optPBE-vdW predicts that a neutral iridium vacancy defect (12-fold site) in MgIr2 (P63/mmc) (36-atom supercell, Ir-rich conditions) (remark: doubtful: it includes the strain energy of another functional's geometry) has an E_form of 0.69 eV.

DFT-PBEsol predicts that CsKHgTe (P4222) has a volume of 38.5 Å3/atom.

DFT (r2SCAN) predicts that Fr2HgF2Cl2(100) (I4/mmm) (t_film = 7.4 Å) has a specific surface energy of 0.23 J m⁻².

optPBE-vdW gives Ti3SnO (Cmcm) a DOS near EF (about ±0.4 eV) of 0.817 states/eV per atom.

vdW-DF-cx gives Sc3As2Se (C2/c) a DOS near EF (about ±0.4 eV) of 0.350 states/eV per atom.

r²SCAN+rVV10 predicts that Cd2Zn3S4Se(100) (Imm2) (t_film = 5.9 Å) has an electron affinity (EA) of 3.82 eV.

DFT (LDA) gives a neutral aluminum vacancy defect (site 1 of 2) in InAlO3 (R3) (supercell size: 40 atoms, reference: pure elements) (remark: doubtful: it includes the strain energy of another functional's geometry) an E_form of 13.27 eV.

DFT (LDA) gives MnB(100) (Cmcm) (t_film = 8.7 Å) (remark: doubtful: it includes the strain energy of another functional's geometry) a specific surface energy of 4.38 J m⁻².

DFT (LDA) gives FePt2Ni(100) (I-4m2) (t_film = 3.7 Å) (remark: doubtful) a spin polarization ratio near the Fermi energy of -47.51 %.

r²SCAN+D4 predicts that InGaSe2 (C2/m) has a hole eff. mass (directional harmonic avg.) of 0.316 m0.

DFT-PBEsol predicts that a cobalt-on-zinc substitution in Ti2ZnN (P63/mmc) (1 out of 8) has a DOS near EF (about ±0.4 eV) of 0.630 states/eV per atom, a spin polarization ratio near the Fermi energy of -3.64 %, a total magnetic moment per cell of 0.630 μB and a largest local magnetic moment (spin contribution) of 0.925 μB.

DFT (r2SCAN) predicts that Sn5STe4(11-20) (R-3m) (t_film = 6.6 Å) has an ionization potential of 4.39 eV.